Simulation summary

Si: silicon with 1 N and 1 H added, and 3 Si removed, in charge state −2, structure 47e466 was studied in PBEsol, where its energy from the start equals -1.62 eV.